{"formula": "La3 Si4 Y3", "sg": "Amm2, #38", "xc": "r2SCAN", "states at the Fermi level per eV per atom of its element (La 5d)": 1.00, "states at the Fermi level per eV per atom of its element (La 4f)": 0.082, "states at the Fermi level per eV per atom of its element (Y 4d)": 0.77, "states at the Fermi level per eV per atom of its element (Si 3p)": 0.20}
{"formula": "KIrBeH6", "sg": "P312", "xc": "r²SCAN with spin–orbit coupling", "valence spin splitting [meV]": 140, "valence spin splitting coefficient α [eV Å]": 0.48, "conduction spin splitting [meV]": 140}